Within SevenNet-l3i5 (machine-learned potential), Mg₅ZnGa₆ in No. 71 is found to have a volume of 19 Å³/atom. Within DFT (r2SCAN), Ti₂Pt₃Cu₃ in No. 155 is found to have a volume of 14 Å³/atom.